Calculations on a neutral scandium-on-manganese antisite (Sc_Mn) in ScMnAlS4 (space group Imma) (28-atom supercell, elemental reference states) with AM05 (remark: doubtful: it includes the strain energy of another functional's geometry) yield an energy of formation of -3.5 eV.

Calculations on a neutral vacancy on the sulfur sublattice (V_S) (site 2 of 3) in Ba2ZnS3 (space group Pnma) (48-atom supercell, elemental reference states) with r²SCAN yield an energy of formation of 4.0 eV.